Tetrakis(dimethylamido)hafnium adsorbed on a full inhibitor layer of butyltrihydroxysilane (bound by Si(nBu)(OH)3 + H* → SiC4H11O2* + H2O; 2.8 per nm²), less one molecule per cell, on a-SiO₂ (4.1 OH/nm²) (1.45 nm² cell) was studied in transition-state theory on r2SCAN+rVV10 (remark: not checked against measurements; a better pose may have been missed; one patch of a glass that a learned potential made; the slab has a lower form; with estimated vibrations), where its Arrhenius parameter Ea of molecular desorption at 250 °C equals 1.01 eV, its log10 A (s⁻¹), molecular desorption, 250 °C equals 22.3, its log10 of the molecular desorption rate constant in s⁻¹ at 150 °C equals 10.2 and its log10 of the molecular desorption rate constant in s⁻¹ at 250 °C equals 12.6. Bis(cyclopentadienyl)dihydridomolybdenum adsorbed on NH₂/NH-terminated amorphous Si₃N₄ (4.3 NH₂/nm², 4.3 NH/nm²) (1.16 nm² cell) was studied in transition-state theory on ωB97M-V//r2SCAN+rVV10 (remark: not checked against measurements; one patch of a glass that a learned potential made; the slab has a lower form), where its Arrhenius parameter Ea of molecular desorption at 250 °C equals 0.85 eV, its log10 of the molecular desorption rate constant in s⁻¹ at 150 °C equals 7.1, its log10 of the molecular desorption rate constant in s⁻¹ at 250 °C equals 9.1, its log10 of the molecular desorption rate constant in s⁻¹ at 350 °C equals 10.3 and its log10 of the molecular desorption rate constant in s⁻¹ at 450 °C equals 11.3.